monoclinic CuMn2Ge2 (space group P2/c, monoclinic), point defect Ga_{Ge} (6-fold site), 1 out of 12 | r²SCAN (remark: doubtful) | energy of substitution: -0.07 eV
Pd20Te7 (space group R-3), Se substituting for Te (12-fold site), 1 in 14 | PBEsol | energy of substitution: 0.69 eV
D024 ZrPt3 (space group P6_3/mmc, hexagonal), point defect Hf_{Zr} (site 2 of 2), 1 out of 8 | PET-OMat-S (machine-learned potential) | energy of substitution: -0.17 eV
orthorhombic Sc3Cu2Ga3 (space group Cmcm, orthorhombic), point defect Sn_{Ga} (10-fold site), 1 out of 18 | PBEsol | energy of substitution: 0.15 eV
Sc4Te4Se (space group C2/m), P substituting for Te (5-fold site), 1 in 12 | LDA (remark: doubtful: it includes the strain energy of another functional's geometry) | energy of substitution: -0.09 eV
chalcopyrite copper aluminium disulphide, point defect Sn_{Cu}, 1 out of 10 | SevenNet-l3i5+D3(BJ) (machine-learned potential) | energy of substitution: 1.71 eV
chalcopyrite silver indium ditelluride, point defect Zn_{In}, 1 out of 8 | rev-vdW-DF2 (remark: doubtful: it includes the strain energy of another functional's geometry) | energy of substitution: 0.17 eV
laitakarite (Bi4Se3) (space group R-3m, rhombohedral), point defect Lu_{Bi} (3-fold site), 1 out of 16 | r2SCAN+rVV10 | energy of substitution: -0.78 eV
monoclinic Co2NiB (space group C2, monoclinic), point defect Cu_{Ni}, 1 out of 8 | PET-OMat-S (machine-learned potential) | energy of substitution: 0.52 eV
monoclinic ScInAl2N4 (space group C2/m, monoclinic), point defect Cd_{Al}, 1 out of 8 | r²SCAN (remark: doubtful) | energy of substitution: 5.49 eV
trigonal Ti3Ta4SiC4 (space group P3m1, trigonal), point defect Nb_{Ta} (site 1 of 4), 1 out of 16 | MACE-MPA-0 (machine-learned potential) | energy of substitution: 0.10 eV
rhombohedral KTe3O6F (space group R-3, rhombohedral), point defect Sr_{K}, 1 out of 4 | PET-OMat-S+D3(BJ) (machine-learned potential) | energy of substitution: -2.24 eV
orthorhombic HfPtSi (space group Pnma, orthorhombic), point defect Mn_{Si}, 1 out of 8 | r²SCAN | energy of substitution: 2.08 eV
rhombohedral Ba3NiO4 (space group R-3c, rhombohedral), point defect Ge_{Ni}, 1 out of 4 | r²SCAN | energy of substitution: -1.32 eV
ε-indium(II) selenide (space group P-6m2, hexagonal), point defect Sr_{In} (site 2 of 2), 1 out of 16 | vdW-DF2 | energy of substitution: -1.05 eV
ZnAl2Se3Te (space group P1), Ag substituting for Zn, 1 in 5 | r²SCAN | energy of substitution: 1.86 eV